Calculated properties

ordered Hf<sub>0.5</sub>Zr<sub>0.5</sub>O<sub>2</sub> in P2<sub>1</sub>, #4, argon at an interstitial site (Ar<sub>i</sub>), chemically ordered alloy by r²SCAN with HSE06 band edges (remark: the carriers may be the host's own; a lower state may be missing; the guest may have taken a host atom's site) -> zero-phonon transition energy for electron capture by the q = +2 defect 3.61 eV
luzonite Ga3AlAs4 in P-43m, Na on Al's site, an ordered alloy by HSE06 -> zero-phonon transition energy for electron capture by the q = -1 defect 0.93 eV, reorganisation energy λ for electron capture by a centre of charge -1 0.33 eV, mean phonon energy E<sub>ph</sub> for capture of an electron by the -1 charge state 19 meV, Huang–Rhys factor (lower bound) for electron capture in the -1 charge state 17.5, classical activation energy for non-radiative electron capture by a centre of charge -1 0.28 eV, vertical emission energy for radiative electron capture by the -1 state 0.60 eV
2H-molybdenum diselenide, iron incorporated on the molybdenum sublattice (Fe<sub>Mo</sub>) by DD-RSH-CAM (remark: this method missed its lab check on levels) -> zero-phonon transition energy for electron capture by the q = 0 defect 0.78 eV
ordered AlSb<sub>0.125</sub>As<sub>0.875</sub> in F-43m, #216, silver incorporated on the aluminum sublattice (Ag<sub>Al</sub>), ordered alloy, 16e, As×4 at 2.48 Å on average by HSE06 (remark: may be too deep) -> zero-phonon transition energy for electron capture by the q = -1 defect 0.74 eV, reorganisation energy λ for electron capture by a centre of charge -1 0.12 eV, mean phonon energy E<sub>ph</sub> for capture of an electron by the -1 charge state 37 meV, Huang–Rhys factor (lower bound) for electron capture in the -1 charge state 3.2, classical activation energy for non-radiative electron capture by a centre of charge -1 0.83 eV, vertical emission energy for radiative electron capture by the -1 state 0.62 eV
ordered Ga<sub>0.125</sub>Al<sub>0.875</sub>N in Cm, #8, argon at an interstitial site (Ar<sub>i</sub>), chemically ordered alloy by DD-RSH-CAM (remark: the carriers may be the host's own; a lower state may be missing; a charge may not be stable; this method missed its lab check on levels) -> zero-phonon transition energy for electron capture by the q = +1 defect 4.15 eV, reorganisation energy λ for electron capture by a centre of charge +1 1.30 eV, mean phonon energy E<sub>ph</sub> for capture of an electron by the +1 charge state 80 meV, Huang–Rhys factor (lower bound) for electron capture in the +1 charge state 16.2, classical activation energy for non-radiative electron capture by a centre of charge +1 1.56 eV, vertical emission energy for radiative electron capture by the +1 state 2.85 eV
trigonal LN, rhodium incorporated on the niobium sublattice (Rh<sub>Nb</sub>) by r²SCAN with HSE06 band edges -> ZPL energy for hole capture by the -2 charge state 2.56 eV, reorganisation energy λ for hole capture by a centre of charge -2 0.62 eV, mean phonon energy of the q → q + 1 hole-capture transition with q = -2 87 meV, Huang–Rhys factor (lower bound) for hole capture in the -2 charge state 7.2, classical hole capture barrier (q = -2) 1.51 eV, 300 K emission peak width (FWHM) for capture of a VBM hole by the -2 charge state 0.57 eV
stibnite antimony sulfide, tin incorporated on the sulfur sublattice (Sn<sub>S</sub>), substitutional on Wyckoff letter c (multiplicity 4), antimony coordination number 3, mean neighbour distance 2.75 Å by r²SCAN+rVV10 with HSE06 band edges -> ZPL energy for hole capture by the +1 charge state 0.92 eV, reorganisation energy λ for hole capture by a centre of charge +1 0.50 eV, mean phonon energy of the q → q + 1 hole-capture transition with q = +1 14 meV, Huang–Rhys factor (lower bound) for hole capture in the +1 charge state 36.7, classical hole capture barrier (q = +1) 0.09 eV, 300 K emission peak width (FWHM) for capture of a VBM hole by the +1 charge state 0.38 eV
InAl7N8 in Cm, interstitial Mn, an ordered alloy by HSE06 (remark: a lower state may be missing; this method missed its lab check on levels) -> zero-phonon transition energy for electron capture by the q = +3 defect 4.22 eV, reorganisation energy λ for electron capture by a centre of charge +3 0.94 eV, mean phonon energy E<sub>ph</sub> for capture of an electron by the +3 charge state 76 meV, Huang–Rhys factor (lower bound) for electron capture in the +3 charge state 12.4, classical activation energy for non-radiative electron capture by a centre of charge +3 2.89 eV, vertical emission energy for radiative electron capture by the +3 state 3.29 eV
GaAl3P4 in P-43m, Sr on Ga's site, an ordered alloy by HSE06 (remark: not checked against measurements) -> zero-phonon transition energy for electron capture by the q = 0 defect 1.65 eV, reorganisation energy λ for electron capture by a centre of charge 0 0.23 eV, mean phonon energy E<sub>ph</sub> for capture of an electron by the 0 charge state 35 meV, classical activation energy for non-radiative electron capture by a centre of charge 0 2.17 eV, vertical emission energy for radiative electron capture by the 0 state 1.42 eV, luminescence band width at 300 K for capture of an electron by the defect with charge 0 0.28 eV
Ga7AlAs8 in F-43m, Ba on Ga's site, an ordered alloy, on the 24g site with 4 As neighbours at a mean 2.46 Å by r²SCAN with HSE06 band edges (remark: this method missed its lab check on levels) -> zero-phonon transition energy for electron capture by the q = 0 defect 0.75 eV, reorganisation energy λ for electron capture by a centre of charge 0 0.31 eV, mean phonon energy E<sub>ph</sub> for capture of an electron by the 0 charge state 16 meV, Huang–Rhys factor (lower bound) for electron capture in the 0 charge state 19.1, classical activation energy for non-radiative electron capture by a centre of charge 0 0.16 eV, luminescence band width at 300 K for capture of an electron by the defect with charge 0 0.30 eV
YAG (Y3Al5O12) in Ia-3d, Sr on Al's site, on the 16a site with 6 O neighbours at a mean 1.92 Å by r²SCAN with HSE06 band edges + a polaron self-interaction correction (remark: a charge may not be stable; this method missed its lab check on levels) -> zero-phonon transition energy for electron capture by the q = 0 defect 4.90 eV, reorganisation energy λ for electron capture by a centre of charge 0 1.42 eV, mean phonon energy E<sub>ph</sub> for capture of an electron by the 0 charge state 65 meV, Huang–Rhys factor (lower bound) for electron capture in the 0 charge state 21.8, classical activation energy for non-radiative electron capture by a centre of charge 0 2.13 eV, luminescence band width at 300 K for capture of an electron by the defect with charge 0 0.78 eV
ordered Ga<sub>0.5</sub>Al<sub>0.5</sub>Sb in P-4m2, #115, tungsten incorporated on the aluminum sublattice (W<sub>Al</sub>), chemically ordered alloy by r²SCAN+rVV10 with HSE06 band edges -> ZPL energy for hole capture by the 0 charge state 0.65 eV, reorganisation energy λ for hole capture by a centre of charge 0 0.05 eV, 300 K emission peak width (FWHM) for capture of a VBM hole by the 0 charge state 0.12 eV
InAl3P4 in P-43m, vanadium (V, which isn't a vacancy) on Al's site, an ordered alloy by HSE06 (remark: this method missed its lab check on levels) -> ZPL energy for hole capture by the -1 charge state 1.81 eV, reorganisation energy λ for hole capture by a centre of charge -1 0.18 eV, mean phonon energy of the q → q + 1 hole-capture transition with q = -1 41 meV, Huang–Rhys factor (lower bound) for hole capture in the -1 charge state 4.4, classical hole capture barrier (q = -1) 3.70 eV, PL peak position for radiative hole capture by the -1 charge state 1.63 eV
α-As2Te3 in C2/m, vanadium (V, which isn't a vacancy) on As's site, on the 4i site with 6 Te neighbours at a mean 2.87 Å by HSE06 (remark: this method missed its lab check on levels) -> ZPL energy for hole capture by the -1 charge state 0.37 eV, reorganisation energy λ for hole capture by a centre of charge -1 0.10 eV, PL peak position for radiative hole capture by the -1 charge state 0.26 eV, 300 K emission peak width (FWHM) for capture of a VBM hole by the -1 charge state 0.17 eV
B3 aluminium phosphide, barium incorporated on the aluminum sublattice (Ba<sub>Al</sub>) by DD-RSH-CAM (remark: this method missed its lab check on levels) -> ZPL energy for hole capture by the -1 charge state 1.44 eV, reorganisation energy λ for hole capture by a centre of charge -1 0.31 eV, mean phonon energy of the q → q + 1 hole-capture transition with q = -1 33 meV, Huang–Rhys factor (lower bound) for hole capture in the -1 charge state 9.2, classical hole capture barrier (q = -1) 1.04 eV, PL peak position for radiative hole capture by the -1 charge state 1.13 eV
wurtzite indium(III) nitride in P6<sub>3</sub>mc, #186, calcium incorporated on the indium sublattice (Ca<sub>In</sub>) by DD-RSH-CAM (remark: an unsure finite-size correction; this method missed its lab check on levels) -> zero-phonon transition energy for electron capture by the q = 0 defect 0.32 eV, reorganisation energy λ for electron capture by a centre of charge 0 0.48 eV, mean phonon energy E<sub>ph</sub> for capture of an electron by the 0 charge state 42 meV, Huang–Rhys factor (lower bound) for electron capture in the 0 charge state 11.6, classical activation energy for non-radiative electron capture by a centre of charge 0 0.01 eV